Calculated properties

Q: What does HSE06 give for F on O's site next to Hf on Y's site in cubic Y2O3 (Ia-3) (charge -1, spin 1/2, on the Y site with 6 O at a mean 2.28 Å, about C1 symmetry, nucleus: Y with 5 O at 2.22 to 2.36 Å and 1 F at 2.32 Å, with the most spin) (remark: hardly checked against measurements for such a metal; the orbital term is left out, and may be large; the isotropic part lacks core polarization)?
A: The ⁸⁹Y HFC principal value (smallest in magnitude) is -50.2 MHz, the intermediate-magnitude principal value of the ⁸⁹Y hyperfine tensor is -50.8 MHz and the ⁸⁹Y HFC principal value (largest in magnitude) is -59.4 MHz.